monoclinic ordered ZnMnS₁.₅Te₀.₅ (#6)
functional: HSE06
magnetic moment: 0.00 μB/atom

tetragonal ordered SrAuGe₀.₅Si₀.₅ (#99), in the Sr₂Rh₂GeSi lattice
functional: revTPSS
DOS near EF (about ±0.2 eV): 0.428 states/eV per atom

trigonal ThLi₂Br₆ (#162)
functional: optB88-vdW
formation enthalpy: -2.00 eV/atom

CoPt (P4/nmm), on the lattice of RuPt
functional: r²SCAN
DOS near EF (about ±0.2 eV): 0.799 states/eV per atom
Fermi-surface average of vF: 4.387 10⁵ m/s
spin polarisation near the Fermi level: -57.01 %
largest single-site spin moment (m_max): 2.154 Bohr magnetons
experiment: unstrained CoPt (CuAuI type, P4/mmm): ordered moment 1.6 μB (for Co, atomically ordered)

Cs3HF2 (P-3m1)
functional: PET-MAD-S 1.6 (machine-learned potential)
G_Hill: 10.05 GPa
isotropic Young's modulus in the Voigt–Reuss–Hill (VRH) scheme: 25.39 GPa
stiffness matrix element C11: 30.52 GPa
stiffness matrix element C12: 9.67 GPa
stiffness matrix element C13: 13.61 GPa
stiffness matrix element C33: 25.73 GPa

tetragonal RuBaAs (#129), (001) biaxial strain, ε = +1%
functional: HSE06
volume: 29.3 Å³ per atom

rhombohedral Sc₄HgSb₄S (#160)
functional: HSE06
volume: 33.9 Å³ per atom

monoclinic CsC₂O₂ (#12), -2.4% uniaxial deformation along [010]
functional: HSE06
computed band gap: 4.20 eV

tetragonal MoWN (#129), in the VMoN lattice
functional: r²SCAN
mean distance to the closest neighbouring atom: 2.109 Å
⟨d⟩ from the W site to its 5 NNs: 2.110 Å

trigonal In₂Sc₃ErN₆ (#156)
functional: PBEsol
volume: 12.0 Å³ per atom

HfZr2Al (P4/mmm)
functional: optPBE-vdW
lowest optical phonon frequency at Γ (imaginary shown as negative): 138.2 cm^-1

cubic ordered Mg₀.₇₅Cd₀.₂₅Te (#215)
functional: PBEsol
volume: 33.6 Å³ per atom

In3N2P (P3m1)
functional: r²SCAN
DOS near EF (about ±0.4 eV): 0.064 states/eV per atom

tetragonal ordered Ga₀.₂Al₀.₈As₀.₄P₀.₆ (#119)
functional: PET-OMAD-S (machine-learned potential)
stiffness matrix element C44: 52.89 GPa
Hill-averaged Poisson ratio: 0.274
empirical-model Hv: 6.081 GPa
isotropic aggregate VP: 6.290 km s⁻¹
polycrystalline shear wave velocity: 3.510 km s⁻¹
elastic-constant Debye temperature TD: 419.3 K

tetragonal AgNbHf (#129)
functional: PBEsol
bulk modulus B0: 146 GPa

Al2S3 (Pbcn), on the lattice of Ga2S3
functional: HSE06
computed band gap: 3.56 eV
experiment: unstrained Al2S3 (wurtzite): band gap 4.1 eV (298 K)

trigonal Zn₂HgCd₃Te₆ (#156), at 1.5 GPa
functional: HSE06
unit cell dimension a: 4.487 Å
c-axis lattice parameter: 22.10 Å
density: 6.180 g/cm^3
mean distance to the closest neighbouring atom: 2.722 Å
distance from zinc to the closest atom in its first coordination shell: 2.637 Å
longest center-to-vertex distance in the Zn coordination polyhedron: 2.703 Å

monoclinic ordered AuBr₁.₅Cl₀.₅ (#6), at 2 GPa
functional: rVV10
DOS near EF (about ±0.2 eV): 0.710 states/eV per atom

orthorhombic TaNa₃S₂Se₂ (#42)
functional: vdW-DF2
hole effective mass (harmonic mean over directions): 0.815 mₑ

cubic InFe₂Nb (#225)
functional: MACE-MPA-0 (machine-learned potential)
remark: without LO-TO splitting
highest-frequency Γ mode without LO–TO splitting: 205 cm^-1

tetragonal GaCdIr₂ (#123)
functional: r²SCAN
formation enthalpy: -0.18 eV/atom

In2Ga2N3As (Pmm2)
functional: LDA
DOS near EF (about ±0.2 eV): 0.114 states/eV per atom

Ba2AuSb (Fm-3m)
functional: M08-HX
computed minimum direct band gap: 3.211 eV

CoAuAgIn2 (P3m1)
functional: MACE-MPA-0 (machine-learned potential)
remark: without LO-TO splitting
highest-frequency Γ mode without LO–TO splitting: 183 cm^-1